crystal & symmetry & system & functional & remark & P_min (q = +1, EF at VBM), lowest principal value of the elastic dipole tensor Pij (P > 0 for expansion) [eV] & elastic dipole tensor, middle principal component, q = +1, EF at VBM, positive if the defect expands the lattice [eV] & most positive principal value of the elastic dipole tensor for charge state +1, Fermi level pinned at the VBM (positive for an expansive defect) [eV] \\
\hline
rhombohedral lanthanum aluminium oxide & R-3c, #167 & V(O)–V(La) pair, ground-state structure at each charge state q & r²SCAN & rough, as the host's stress is far from linear; depends on the cell's size; not checked against measurements & -5.3 & 1.8 & 12.1 \\